Computed values

CaRu2As2 (I4/mmm); r2SCAN+SOC (remark: The undoped crystal's own electrons and holes change the coefficient by 10 μV/K or more up to 10²¹ per cm³ at 300 K, up to 10²¹ at 600 K and up to 10²¹ at 900 K, and the second set's often at heavier doping and lower temperature too. Those values, of which some even have their sign reversed, hang on the overlap, and on giving electrons and holes the same relaxation time. r2SCAN can close a real gap. HSE06 gives these bands no gap); undoped Seebeck coefficient (300 K): -2 μV/K; undoped Seebeck coefficient (600 K): -3 μV/K; undoped Seebeck coefficient (900 K): -4 μV/K
wolframite-type WMnO4, absolute temperature 300 K; r2SCAN+U; median speed (heat carriers along the worst direction): 1.9 km/s; median lifetime (heat carriers along the worst direction): 9.0 ps
monoclinic AgBSe2 (C2/c); r2SCAN+SOC; undoped Seebeck coefficient (best conducting, 900 K): 206 μV/K; undoped Seebeck coefficient (second, 900 K): 64 μV/K; undoped Seebeck coefficient (third, 900 K): -259 μV/K
orthorhombic SiSeS (Ima2), electrons; HSE06+SOC; Seebeck coefficient at 300 K (doping 1e+18 per cm³): -502 μV/K; Seebeck coefficient at 300 K (doping 1e+19 per cm³): -306 μV/K; Seebeck coefficient at 300 K (doping 1e+20 per cm³): -125 μV/K; Seebeck coefficient at 300 K (doping 1e+21 per cm³): -33 μV/K
monoclinic C10H24BrN2NaO5 (C2); r2SCAN+rVV10 and r2SCAN; strongest infrared line: 3459 cm-1; strongest infrared line's intensity: 1931 km/mol; total infrared intensity: 8234 km/mol; highest polar longitudinal frequency: 3475 cm-1
Ba2PdPtIn4 (Amm2); PBEsol+SOC; electron phonon coupling lambda: 0.33; three lowest branches share of lambda: 28 %; superconducting temperature: 0.00 K; superconducting temperature anisotropic: 0.00 K; Sommerfeld coefficient with phonon enhancement: 9.9 mJ/(K² mol of formula units); states of both spins at Fermi level: 0.39 per eV per atom
shandite-type SnInCo3S2, absolute temperature 300 K; DFT (r2SCAN); cubic forces at classical thermal displacements percent of harmonic: 17; four phonon percent of heat carrying phonons scattering: 14; tunnelling percent of conductivity: 3
BaP2O6 (P21/c); DFT (r2SCAN); mean on site force constant (Ba): 94 N/m; mean on site force constant (P): 1017 N/m; mean on site force constant (O): 375 N/m